formula; symmetry; case; method; remark; tensile surface stress averaged over directions [N/m]
hexagonal BaPdTe; P63/mmc; (10-11) surface plane, a half-occupied layer of Ba termination above Pd; r2SCAN+rVV10; -; -0.4
Sc3IrAg2; Cmmm; (100) surface, ending in Sc3IrAg2 over Sc3IrAg2; DFT (r2SCAN); -; 1.1
SmPdGa; Pnma; (001) surface, ending in Sm over Pd; DFT (r2SCAN); -; 1.6
cubic K2MnF6; -; (111) surface plane, K termination above 3 F; r2SCAN+U; -; 0.2
tetragonal Ba2BiCoO6; I4/mmm; (101) surface plane, a half-occupied layer of Bi termination above BaO2; DFT (r2SCAN); -; 0.6
Hg3Bi4Sb2; P-1; (001) surface, ending in Sb over Hg2Bi3; r2SCAN+rVV10; -; -0.1
tetragonal Dy2Au2In; P4/mbm; (100) surface plane, a half-occupied layer of In termination above Au; DFT (r2SCAN); -; 1.8
orthorhombic Mn3Sn2; Pnma; (001) surface plane, Sn termination above Mn; DFT (r2SCAN); -; 0.4
SmCuS2; P21/c; (102) surface, ending in Cu over Sm; DFT (r2SCAN); 4f levels left out; 0.3
D019 WIr3; -; (10-10) surface plane, 2 Ir termination above WIr; DFT (r2SCAN); -; 3.3
LaSb2; Cmce; (110) surface, ending in LaSb (out of LaSb2) over Sb (out of LaSb2) and LaSb2; r2SCAN+rVV10; -; 1.1
Ta5N6; P63/mcm; (10-12) surface, ending in N over Ta, N and Ta; DFT (r2SCAN); -; 0.8
tetragonal ordered Hg0.5Cd0.5Te; P-4m2; (112) surface plane, HgCdTe2 termination above HgCdTe2; r2SCAN+rVV10; -; 0.4
Rh2O3; Pbcn; (010) surface, ending in O over 2 O; DFT (r2SCAN); -; 1.8
tetragonal Li2Sn5; P4/mbm; (110) surface plane, 2 Sn termination above Li; DFT (r2SCAN); -; 0.7
full-Heusler Co2FeSi; -; (100) surface plane, a half-occupied layer of FeSi termination above 2 Co; DFT (r2SCAN); -; 3.5